First-principles data

Calculations on monoclinic NbSbSe4 (C2/m) with r²SCAN+rVV10 (remark: metallic, and in good metals electrons carry most of the heat) yield a ratio of bulk to shear moduli (K/G) of 1.45, a longitudinal elastic wave velocity (v_l) of 3.36 km/s, a S-wave velocity V_S of 2.01 km/s, an average acoustic velocity of 2.23 km/s, a θ_D of 226 K and a κ_min of 0.48 W/m·K.
With r2SCAN, we obtain for Ta5NbRu4 (C2/m) (remark: metallic, and in good metals electrons carry most of the heat) a ratio of bulk to shear moduli (K/G) of 2.78, a longitudinal elastic wave velocity (v_l) of 5.06 km/s, a S-wave velocity V_S of 2.50 km/s, an average acoustic velocity of 2.80 km/s, a θ_D of 331 K and a κ_min of 0.88 W/m·K.